Task: estimate the r2SCAN+rVV10 on rev-vdW-DF2 geometries result for an ordered monolayer of the phosphonic acid C11H26NO3P (R-PO(OH)2 → RPO3H* + H*, R = 11-aminoundecyl, H* on a surface anion) on bare monoclinic HfO$_2$(001) substrate (2-molecule cell, 2.53 molecules/nm²) (remark: not checked against measurements; the surface may rebuild to a lower form; protons moved, so the layer isn't quite the equation's product; includes a rearrangement of the surface).
Answer: monolayer formation energy per molecule from the uncoated substrate and the vapor (negative values favorable) -5.13 eV

Q: What does RPBE on r2SCAN geometries give for vacancy-mediated migration of Cd in titanium silicocarbide (Ti$_3$SiC$_2$) in P6$_3$/mmc, hexagonal (Si-site substitutional–vacancy pair, vacancy also on the Si site) (remark: the same calculation in r2SCAN missed its lab check)?
A: The Q at fixed vacancy concentration is 0.78 eV.

Task: estimate the DFT (r2SCAN) result for Li at the Al position in Ti$_2$AlC in P6$_3$/mmc, hexagonal (remark: not checked against measurements; a structure wasn't relaxed in its final electronic state).
Answer: Li impurity formation energy, referenced to bulk Li and bulk Al 1.77 eV

Q: What does DFT (r2SCAN) give for a Ga atom (bonded to 4 O; 3.73 Å from the defect) at an O vacancy (charge +2; the missing O was bonded to 2 In and 2 Zn; nearest metals Zn at 2.2 Å, In at 2.5 Å, Zn at 2.6 Å, In at 2.7 Å and Zn at 3.6 Å) in a-InGaZnO (In:Ga:Zn = 3:1:1) (remark: such values missed their lab check; a learned potential made the glass)?
A: The ⁷¹Ga quadrupolar coupling constant C_Q is 11.7 MHz and the EFG asymmetry parameter η is 0.66.

Q: What does PBE0-D3(BJ)/SMD//B3LYP-D4 give for Si(CH$_3$)$_2$(NH$_2$)–NHSiH$_3$ + H2O (aqueous Si–N cleavage assisted by NH$_3$, SiCN cluster model) (3 additional explicit H₂O, etchant at 1 mol L⁻¹, associative reaction path) (remark: this method missed its lab check)?
A: The ΔG of the reactant complex vs. separated reactants (25 °C) is 15.0 kJ/mol, the ΔG‡(TS1) vs. separated reactants (Si–O formation + H transfer, 25 °C) is 84.6 kJ/mol, the free energy of the adduct intermediate relative to the isolated reactants at 25 °C is 18.3 kJ/mol, the G(TS2) − ΣG(isolated reactants) for Si–N bond breaking with 2 H transfers at 25 °C is 56.8 kJ/mol and the product-complex free energy at 25 °C, referenced to the free reactants is -13.5 kJ/mol.

Q: What does r2SCAN+rVV10 give for planar-constrained hexagonal h-GaN with 8.33% of the cations replaced by Be and 8.33% by Ge (fully relaxed Ga$_{40}$Be$_4$Ge$_4$N$_{48}$ supercell, one special quasi-random structure) (remark: not checked against measurements)?
A: The energy difference from the wurtzite phase, E − E$_{wurtzite}$ is 453.4 meV per formula unit.

Q: What does hybrid DFT (HSE06) give for N on O's site next to interstitial H in MgO in Fm-3m (charge +1, spin 1/2, about Cs symmetry, nucleus: Mg with 1 H at 1.94 Å, 5 O at 1.96 to 2.14 Å and 1 N at 2.29 Å, 2.29 Å from the atom with the most spin, mean of 2 alike)?
A: The C$_Q$(²⁵Mg) is 2.92 MHz, the EFG asymmetry parameter η is 0.09, the Voronoi spin population of the atom is 0.005 electrons, the integrated s spin density inside the atomic PAW sphere is -0.001 electrons, the net p-electron spin within the atom's projector augmented-wave sphere is 0.001 electrons and the atomic d spin population ρ$_d$ (PAW sphere) is 0.002 electrons.

Task: estimate the DFT (r2SCAN) result for substitutional Ga on the As site near the interface of HfO$_2$ on GaAs(110) (5.2 Å from interface 1 toward the GaAs bulk, top (110) GaAs/HfO$_2$ boundary, bonds to 4 Ga) (remark: one site in one model; one charge is only metastable; its depth differs with its charge; the same calculation in HSE06 missed its lab check).
Answer: (+2/+1) charge transition level above the VBM of GaAs -0.35 eV